Computed values

According to r2SCAN meta-GGA, orthorhombic Y2Co2Zn (100) (Immm) (4.0 Å slab) has a N(E) within ~0.2 eV of E_F of 0.840 states/eV per atom.

At the r2SCAN meta-GGA level, rhombohedral Hf2Ta2C3 (11-20) (R3m) (6.4 Å slab) shows a N(E) within ~0.2 eV of E_F of 0.527 states/eV per atom.

According to r2SCAN meta-GGA, tetragonal ScGeO (100) (P4/nmm) (9.2 Å slab) has a N(E) within ~0.2 eV of E_F of 0.145 states/eV per atom.

At the DFT-LDA level, rhombohedral TiCrC (11-20) (R3m) (10.3 Å slab) shows a N(E) within ~0.2 eV of E_F of 0.896 states/eV per atom.

At the r2SCAN meta-GGA level, hexagonal CeCuAl (P-62m) shows a N(E) within ~0.2 eV of E_F of 0.962 states/eV per atom, a spin polarisation in the vicinity of the Fermi level of 56.87 % and a largest local spin magnetic moment μ_spin of 0.893 Bohr magnetons.

At the WC level, tetragonal LaRhGeO (100) (P4/nmm) (8.2 Å slab) (remark: doubtful) shows a N(E) within ~0.2 eV of E_F of 0.360 states/eV per atom.

At the WC level, tetragonal Cu8Al (110) (I4/mmm) (10.8 Å slab) (remark: doubtful) shows a N(E) within ~0.2 eV of E_F of 0.389 states/eV per atom.

According to HSEsol, tetragonal SrRhGa3 (100) (I4mm) (8.7 Å slab) has a N(E) within ~0.2 eV of E_F of 0.465 states/eV per atom.

At the r2SCAN meta-GGA level, a thin film exposing the (110) face of Zr5NO2 (approximately 10 Å thick, indexed in the ordered unit cell, with S on the outermost O sites) shows a N(E) within ~0.2 eV of E_F of 0.643 states/eV per atom.

According to LDA+SOC, a thin film exposing the (10-10) face of Hf2ZnC (thickness: approx. 8 Å, indexing: ordered cell) has a N(E) within ~0.2 eV of E_F of 0.694 states/eV per atom.

According to r2SCAN meta-GGA, the (110) surface of CaSc4Pd5 (P4/mmm) (4.7 Å film) has a N(E) within ~0.2 eV of E_F of 0.658 states/eV per atom.

At the HSE12s level, the (110) surface of RuAl8 (I4/mmm) (11.9 Å film) shows a N(E) within ~0.2 eV of E_F of 0.407 states/eV per atom.

At the vdW-DF3-opt2 level, hexagonal Sc6FeSe2 (P-62m) shows a N(E) within ~0.2 eV of E_F of 1.081 states/eV per atom.

At the r2SCAN+SOC level, hexagonal MgRuAs (P-62m) shows a N(E) within ~0.2 eV of E_F of 0.386 states/eV per atom.

At the optB88-vdW level, tetragonal WRu3 (I4/mmm) shows a N(E) within ~0.2 eV of E_F of 0.843 states/eV per atom.

According to HISS, a thin film exposing the (110) face of Ti4AlSb (approximately 10 Å thick, indexed in the ordered unit cell, with Ta on the outermost Ti sites) has a N(E) within ~0.2 eV of E_F of 0.729 states/eV per atom.